Relaxed structures from a DFT study of these cases:
- solid Lu(C14H26NO2)3 (C14H26NO2 has SMILES COCCN=C(C=C([O-])C(C)(C)C)C(C)(C)C); molecular crystal, hypothetical packing copied from the Er analogue
- gaseous Lu(C14H26NO2)3 (C14H26NO2 has SMILES COCCN=C(C=C([O-])C(C)(C)C)C(C)(C)C); hypothetical packing copied from the Er analogue

They can include metastable forms, forms that only their symmetry keeps from distorting, and reference structures, such as a clean host or a free molecule. Many lattices were held, and may come from another functional.

The crystal (Lu(C14H26NO2)3), relaxed in rev-vdW-DF2 with the lattice free:
{"group": "P2_1/c", "cell": {"a": 10.183, "b": 26.904, "c": 17.251, "beta": 104.96}, "sites": [["C", "4e", 0.0057, 0.2196, 0.1073], ["C", "4e", 0.0162, 0.548, 0.9224], ["C", "4e", 0.0275, 0.0245, 0.7245], ["C", "4e", 0.0426, 0.7145, 0.8023], ["C", "4e", 0.0439, 0.1213, 0.3854], ["C", "4e", 0.0587, 0.6919, 0.9452], ["C", "4e", 0.0796, 0.7338, 0.8893], ["C", "4e", 0.083, 0.2158, 0.052], ["C", "4e", 0.0873, 0.1391, 0.8902], ["C", "4e", 0.0923, 0.0411, 0.657], ["C", "4e", 0.1007, 0.5369, 0.3395], ["C", "4e", 0.1205, 0.0041, 0.7963], ["C", "4e", 0.1347, 0.665, 0.2034], ["C", "4e", 0.147, 0.5605, 0.4845], ["C", "4e", 0.1476, 0.172, 0.0325], ["C", "4e", 0.1615, 0.0916, 0.683], ["C", "4e", 0.1644, 0.5274, 0.7213], ["C", "4e", 0.1676, 0.0893, 0.3877], ["C", "4e", 0.1738, 0.2252, 0.9127], ["C", "4e", 0.1868, 0.1729, 0.9508], ["C", "4e", 0.1995, 0.0037, 0.6445], ["C", "4e", 0.2117, 0.5542, 0.4136], ["C", "4e", 0.2124, 0.0846, 0.0629], ["C", "4e", 0.2297, 0.75, 0.9131], ["C", "4e", 0.2676, 0.6048, 0.3954], ["C", "4e", 0.2805, 0.5646, 0.732], ["C", "4e", 0.3315, 0.5179, 0.4381], ["C", "4e", 0.3368, 0.1578, 0.9602], ["C", "4e", 0.3477, 0.0729, 0.1209], ["C", "4e", 0.3744, 0.2133, 0.7314], ["C", "4e", 0.3784, 0.1349, 0.3898], ["C", "4e", 0.3868, 0.1998, 0.2858], ["C", "4e", 0.3893, 0.1404, 0.5377], ["C", "4e", 0.3946, 0.6329, 0.0009], ["C", "4e", 0.4011, 0.7437, 0.685], ["C", "4e", 0.445, 0.172, 0.3544], ["C", "4e", 0.4499, 0.0602, 0.2591], ["C", "4e", 0.4552, 0.1167, 0.4753], ["C", "4e", 0.4579, 0.5897, 0.675], ["C", "4e", 0.4612, 0.0594, 0.4815], ["C", "4e", 0.4661, 0.2408, 0.2551], ["C", "4e", 0.4958, 0.2194, 0.1783], ["H", "4e", 0.0179, 0.6525, 0.6178], ["H", "4e", 0.0319, 0.062, 0.5314], ["H", "4e", 0.0344, 0.6002, 0.0943], ["H", "4e", 0.0487, 0.1804, 0.5679], ["H", "4e", 0.0605, 0.7431, 0.7608], ["H", "4e", 0.0655, 0.204, 0.717], ["H", "4e", 0.067, 0.5125, 0.9438], ["H", "4e", 0.0681, 0.2388, 0.8968], ["H", "4e", 0.0695, 0.5899, 0.4717], ["H", "4e", 0.0727, 0.1545, 0.4243], ["H", "4e", 0.0826, 0.2481, 0.0148], ["H", "4e", 0.0856, 0.1193, 0.6895], ["H", "4e", 0.0898, 0.0998, 0.9077], ["H", "4e", 0.0917, 0.5323, 0.6615], ["H", "4e", 0.0926, 0.7031, 0.0088], ["H", "4e", 0.095, 0.5743, 0.9156], ["H", "4e", 0.099, 0.5256, 0.4968], ["H", "4e", 0.1043, 0.6814, 0.7975], ["H", "4e", 0.1109, 0.1409, 0.8314], ["H", "4e", 0.1159, 0.697, 0.1617], ["H", "4e", 0.1185, 0.6592, 0.9371], ["H", "4e", 0.1351, 0.0549, 0.353], ["H", "4e", 0.1384, 0.0566, 0.0721], ["H", "4e", 0.1547, 0.5335, 0.1295], ["H", "4e", 0.1674, 0.6783, 0.2653], ["H", "4e", 0.1864, 0.6328, 0.3811], ["H", "4e", 0.206, 0.0105, 0.2214], ["H", "4e", 0.2064, 0.2238, 0.8567], ["H", "4e", 0.2099, 0.0783, 0.4505], ["H", "4e", 0.2124, 0.1053, 0.6379], ["H", "4e", 0.2132, 0.6408, 0.1892], ["H", "4e", 0.2215, 0.0798, 0.0014], ["H", "4e", 0.2221, 0.0204, 0.8122], ["H", "4e", 0.2251, 0.5704, 0.5395], ["H", "4e", 0.2388, 0.2472, 0.4521], ["H", "4e", 0.2388, 0.0887, 0.7408], ["H", "4e", 0.2406, 0.6031, 0.7209], ["H", "4e", 0.2413, 0.016, 0.5946], ["H", "4e", 0.2457, 0.7177, 0.3779], ["H", "4e", 0.2628, 0.74, 0.4773], ["H", "4e", 0.2796, 0.2233, 0.6869], ["H", "4e", 0.2819, 0.1305, 0.5293], ["H", "4e", 0.2845, 0.5, 0.1986], ["H", "4e", 0.2943, 0.7195, 0.9017], ["H", "4e", 0.2979, 0.0197, 0.9496], ["H", "4e", 0.314, 0.6017, 0.3443], ["H", "4e", 0.33, 0.7249, 0.1681], ["H", "4e", 0.339, 0.619, 0.0436], ["H", "4e", 0.3453, 0.5631, 0.7947], ["H", "4e", 0.3454, 0.6169, 0.9415], ["H", "4e", 0.3465, 0.6179, 0.4482], ["H", "4e", 0.3484, 0.1968, 0.784], ["H", "4e", 0.3497, 0.7149, 0.7121], ["H", "4e", 0.3609, 0.1621, 0.9018], ["H", "4e", 0.3615, 0.1194, 0.9798], ["H", "4e", 0.3644, 0.0398, 0.4593], ["H", "4e", 0.3763, 0.0338, 0.114], ["H", "4e", 0.383, 0.6734, 0.9962], ["H", "4e", 0.3885, 0.5151, 0.3919], ["H", "4e", 0.3952, 0.1813, 0.5351], ["H", "4e", 0.4, 0.2077, 0.1362], ["H", "4e", 0.4027, 0.5312, 0.4938], ["H", "4e", 0.4056, 0.1826, 0.0033], ["H", "4e", 0.409, 0.6255, 0.6524], ["H", "4e", 0.42, 0.7283, 0.6296], ["H", "4e", 0.426, 0.0594, 0.3173], ["H", "4e", 0.428, 0.1848, 0.7052], ["H", "4e", 0.4294, 0.0979, 0.113], ["H", "4e", 0.4356, 0.687, 0.3081], ["H", "4e", 0.445, 0.1285, 0.5985], ["H", "4e", 0.4524, 0.6822, 0.1136], ["H", "4e", 0.4559, 0.7479, 0.3509], ["H", "4e", 0.4615, 0.5845, 0.2379], ["H", "4e", 0.4681, 0.5449, 0.0519], ["H", "4e", 0.4706, 0.0222, 0.2413], ["H", "4e", 0.4735, 0.096, 0.7645], ["H", "4e", 0.482, 0.0765, 0.8656], ["H", "4e", 0.4968, 0.5488, 0.9551], ["Lu", "4e", 0.1349, 0.1286, 0.2126], ["N", "4e", 0.1009, 0.5335, 0.7865], ["N", "4e", 0.1647, 0.1332, 0.0811], ["N", "4e", 0.2575, 0.1177, 0.3506], ["O", "4e", 0.0076, 0.6846, 0.3433], ["O", "4e", 0.0089, 0.065, 0.1799], ["O", "4e", 0.0116, 0.6377, 0.1958], ["O", "4e", 0.2656, 0.1928, 0.2411], ["O", "4e", 0.3322, 0.0795, 0.2014], ["O", "4e", 0.3594, 0.5526, 0.6769]]}

A free molecule (42 C, 78 H, 1 Lu, 3 N and 6 O atoms), relaxed in rev-vdW-DF2:
130
pbc="F F F"
H -3.512 -3.72 -0.325
H 1.512 1.549 4.442
H 3.334 2.394 -2.533
H -4.863 3.785 -2.468
H -5.732 2.493 -3.365
H -4.156 3.1 -3.975
H -1.653 2.599 -2.52
H -0.184 1.59 -2.782
H -0.014 3.246 -2.103
H 1.159 -4.26 0.378
H 1.665 -3.012 1.581
H 2.817 -3.552 0.305
H -4.648 -4.639 -2.169
H -4.17 -5.318 -3.746
H -4.767 -3.636 -3.639
H -1.817 -5.882 -2.931
H -2.333 -5.348 -1.312
H -0.867 -4.663 -2.042
H -1.067 -3.24 -4.201
H -2.672 -2.788 -4.807
H -2.116 -4.49 -4.929
H -2.062 -0.556 2.65
H -3.104 -1.519 3.729
H -3.802 -0.761 2.272
H -0.452 -2.445 2.404
H -1.017 -4.074 1.912
H -1.441 -3.422 3.52
H -3.898 -3.704 3.134
H -3.503 -4.511 1.604
H -4.664 -3.153 1.621
H 3.598 -1.62 2.03
H 4.808 -1.494 3.341
H 4.347 -0.05 2.396
H 1.951 -2.682 3.74
H 1.58 -1.812 5.248
H 3.203 -2.517 5.003
H 4.303 -0.281 5.422
H 2.698 0.392 5.776
H 3.757 1.183 4.571
H 5.095 2.16 0.741
H 3.732 2.231 1.895
H 4.761 3.672 1.629
H 4.953 3.518 -1.455
H 4.582 4.97 -0.499
H 3.486 4.476 -1.808
H 1.654 3.547 1.363
H 1.542 4.505 -0.144
H 2.667 5.01 1.147
H -1.396 4.861 4.015
H -1.638 4.127 2.423
H 0.004 4.52 2.97
H -0.53 3.807 5.868
H 1.004 3.495 5.029
H 0.16 2.171 5.888
H -2.625 2.914 5.185
H -2.871 1.961 3.705
H -1.971 1.261 5.058
H 0.909 1.468 -4.987
H 0.502 -0.234 -4.707
H 1.601 0.208 -6.031
H 3.735 -1.024 -5.276
H 2.721 -1.858 -4.089
H 4.183 -1.001 -3.553
H 3.744 1.241 -5.671
H 4.481 1.468 -4.07
H 3.081 2.463 -4.568
H -3.866 -0.49 -1.099
H -2.287 0.175 -1.528
H -3.182 0.841 -3.805
H -4.805 0.282 -3.297
H -2.467 2.497 1.95
H -2.466 0.987 1.028
H 0.919 -1.645 -3.53
H -0.324 -1.469 -2.292
H -2.498 2.88 -0.492
H -0.976 3.55 0.23
H 2.485 -2.674 -1.911
H 0.907 -3.543 -1.901
N -2.852 -1.499 -2.676
O -4.06 1.924 -2.243
O -1.432 -1.195 0.216
O 1.242 -0.762 2.101
O 2.04 1.301 0.295
C -2.937 -2.841 -0.613
C 1.071 1.11 3.558
C 2.734 1.723 -1.934
C -2.8 -2.63 -2.049
C -2.317 -2.155 0.405
C 1.662 -0.065 3.115
C 2.663 2.021 -0.573
C -0.123 1.725 3.056
C 2.16 0.592 -2.592
N -0.608 1.369 1.881
N 1.296 -0.184 -1.952
O -0.773 1.771 -0.828
O 1.267 -2.284 -0.279
C -4.737 2.867 -3.059
C -0.65 2.345 -2.143
C 1.757 -3.347 0.545
C -4.165 -4.403 -3.13
C -1.89 -5.01 -2.26
C -2.11 -3.583 -4.301
C -2.905 -1.261 2.676
C -1.289 -3.156 2.46
C -3.728 -3.533 2.058
C 3.968 -0.982 2.844
C 2.366 -2.005 4.5
C 3.427 0.211 4.97
C 4.293 2.801 1.141
C 4.134 4.098 -1.001
C 2.231 4.136 0.635
C -0.977 4.138 3.296
C 0.017 3.066 5.265
C -2.151 2.193 4.499
C 1.316 0.443 -4.993
C 3.332 -0.963 -4.251
C 3.525 1.457 -4.614
C -3.189 -0.293 -1.957
C -3.84 0.684 -2.924
C -1.851 1.863 1.302
C 0.77 -1.447 -2.461
C -1.558 2.63 0.03
C 1.406 -2.582 -1.678
C -2.719 -3.901 -2.929
C -2.575 -2.537 1.88
C 2.853 -0.686 3.867
C 3.348 3.268 0.018
C -0.807 2.768 3.995
C 2.566 0.371 -4.084
Lu 0.378 -0.076 0.27

A free molecule (42 C, 78 H, 1 Lu, 3 N and 6 O atoms), relaxed in rev-vdW-DF2:
130
pbc="F F F"
H -0.49 3.096 -4.036
H 4.489 -1.438 1.617
H -2.506 -1.64 3.74
H -2.386 -4.603 -4.185
H -3.304 -3.491 -5.259
H -3.917 -3.851 -3.61
H -2.611 -2.717 -1.107
H -2.798 -1.453 0.164
H -2.179 -3.082 0.611
H 0.676 4.434 0.618
H 1.833 3.187 1.224
H 0.609 3.898 2.338
H -2.173 3.992 -5.153
H -3.842 4.559 -4.903
H -3.538 2.862 -5.373
H -3.208 5.376 -2.606
H -1.539 4.755 -2.741
H -2.571 4.253 -1.381
H -5.165 3.871 -2.902
H -4.529 2.663 -1.745
H -4.962 2.156 -3.386
H 2.128 0.169 -3.939
H 2.562 0.227 -2.202
H 3.6 1.029 -3.41
H 2.356 2.339 -0.89
H 1.818 3.86 -1.672
H 3.42 3.169 -2.053
H 2.959 3.071 -4.504
H 1.428 3.914 -4.192
H 1.434 2.395 -5.132
H 2.262 2.079 3.279
H 3.625 2.104 4.437
H 2.635 0.631 4.239
H 3.935 2.842 1.418
H 5.405 1.881 1.132
H 5.239 2.828 2.637
H 5.657 0.769 4.033
H 5.918 -0.15 2.536
H 4.745 -0.734 3.754
H 0.831 -1.293 5.378
H 1.939 -1.656 4.023
H 1.627 -2.889 5.283
H -1.438 -2.524 5.512
H -0.571 -4.071 5.372
H -1.885 -3.694 4.237
H 1.274 -3.269 2.207
H -0.286 -4.142 2.29
H 1.008 -4.527 3.456
H 3.843 -5.148 -0.69
H 2.272 -4.405 -1.022
H 2.846 -4.536 0.652
H 5.761 -4.037 -0.092
H 4.993 -3.461 1.402
H 5.858 -2.316 0.333
H 5.013 -3.468 -2.28
H 3.564 -2.494 -2.616
H 4.984 -1.73 -1.886
H -4.979 -0.98 1.237
H -4.611 0.613 0.555
H -5.932 0.436 1.731
H -3.326 1.894 4.045
H -5.059 1.936 3.639
H -3.866 2.535 2.477
H -5.574 -0.273 4.007
H -3.968 -0.464 4.746
H -4.549 -1.642 3.531
H -1.143 -0.173 -3.885
H -1.559 -0.596 -2.221
H -3.815 -1.463 -3.015
H -3.299 -1.159 -4.7
H 1.815 -2.906 -2.07
H 0.93 -1.388 -2.282
H -3.355 2.014 0.721
H -2.144 1.586 -0.492
H -0.63 -3.219 -1.933
H 0.14 -3.636 -0.345
H -1.647 3.15 2.114
H -1.624 3.799 0.433
N -2.763 0.922 -3.042
O -2.216 -2.632 -3.693
O 0.15 0.946 -1.594
O 2.224 0.895 1.058
O 0.34 -0.925 2.238
C -0.75 2.31 -3.326
C 3.606 -1.038 1.141
C -1.89 -1.108 3.027
C -2.18 2.071 -3.16
C 0.296 1.755 -2.626
C 3.229 0.232 1.551
C -0.548 -1.485 2.986
C 3.037 -1.811 0.077
C -2.507 -0.052 2.287
N 1.858 -1.487 -0.421
N -1.854 0.535 1.295
O -0.868 -1.817 -0.416
O -0.066 2.511 0.934
C -3.001 -3.692 -4.214
C -2.198 -2.304 -0.172
C 0.815 3.578 1.301
C -3.163 3.702 -4.766
C -2.568 4.49 -2.457
C -4.526 2.977 -2.801
C 2.556 0.799 -3.141
C 2.371 2.918 -1.825
C 1.891 2.918 -4.278
C 3.081 1.485 3.706
C 4.693 2.212 1.904
C 5.152 0.164 3.262
C 1.172 -2.081 4.687
C -1.04 -3.259 4.794
C 0.532 -3.709 2.89
C 3.161 -4.337 -0.386
C 5.203 -3.199 0.354
C 4.379 -2.651 -1.899
C -4.916 0.095 1.473
C -4.052 1.758 3.227
C -4.534 -0.577 3.809
C -1.998 -0.294 -3.185
C -2.93 -1.39 -3.68
C 1.211 -2.159 -1.542
C -2.302 1.736 0.593
C -0.064 -2.825 -1.071
C -1.444 2.902 1.054
C -3.106 3.305 -3.275
C 1.758 2.108 -2.982
C 4.046 1 2.606
C -0.003 -2.632 3.857
C 3.911 -2.986 -0.463
C -3.973 0.313 2.68
Lu 0.333 0.157 0.374
